Simulation summary

NiCu3Al6 (No. 156), (11-20) facet, 8.2 Å thick
functional: PBEsol
density of states within about 0.2 eV of the Fermi energy: 0.288 states/eV per atom

Y5PtZn4 (P4/mmm)
functional: PBEsol
density of states within about 0.2 eV of the Fermi energy: 0.857 states/eV per atom
polycrystalline shear modulus in the Voigt-Reuss-Hill approximation: 37.22 GPa
modulus of elasticity (Hill average): 95.73 GPa
elastic stiffness coefficient c11: 114.9 GPa
elastic stiffness coefficient c12: 59.81 GPa
elastic stiffness coefficient c13: 55.67 GPa

In4GeS3 (No. 139), (100) facet, 5.6 Å thick
functional: HSE06
remark: doubtful
density of states within about 0.2 eV of the Fermi energy: 0.212 states/eV per atom

Ni4Au2Si7, (001) thin film, around 8 angstroms thick, outermost nickel swapped out for palladium
functional: PBEsol
density of states within about 0.2 eV of the Fermi energy: 0.402 states/eV per atom

InBi (No. 187), (11-20) facet, 12.0 Å thick
functional: HSE06
density of states within about 0.2 eV of the Fermi energy: 0.542 states/eV per atom

Zr2PdZn2 (P4/mbm)
functional: HSE06
density of states within about 0.2 eV of the Fermi energy: 0.535 states/eV per atom

Sc3NiAu2 (No. 164), (10-10) facet, 12.1 Å thick
functional: PBEsol
density of states within about 0.2 eV of the Fermi energy: 0.753 states/eV per atom

Sc2HfCu (No. 123), (110) facet, 8.9 Å thick
functional: LDA
density of states within about 0.2 eV of the Fermi energy: 1.113 states/eV per atom

Mg6CuZn (I4/mmm), (100) surface, 6.6 Å film
functional: HISS
density of states within about 0.2 eV of the Fermi energy: 0.353 states/eV per atom

Nb5Ga3 (No. 140), (101) facet, 9.0 Å thick
functional: r2SCAN
density of states within about 0.2 eV of the Fermi energy: 0.840 states/eV per atom

Mg4SnSb (No. 123), (101) facet, 11.8 Å thick
functional: LDA
remark: doubtful
density of states within about 0.2 eV of the Fermi energy: 0.503 states/eV per atom

TiNb2Cu (No. 99), (110) facet, 4.6 Å thick
functional: PBEsol
density of states within about 0.2 eV of the Fermi energy: 1.083 states/eV per atom